According to sX-LDA, Pb3SSeTe (P21/m) has a calculated smallest direct gap of 1.228 eV.
At the HSE06 level, SrSiO<sub>3</sub> (No. 33) shows a calculated smallest direct gap of 6.039 eV.
According to GW (G0W0 from r²SCAN), the (010) face of NaHClBr (No. 8) (4.4-Å-thick slab) (remark: doubtful) has a calculated smallest direct gap of 8.995 eV.
At the mBEEF level, the (110) surface of ZnPo (F-43m) (20.0 Å film) shows a calculated smallest direct gap of 0.405 eV.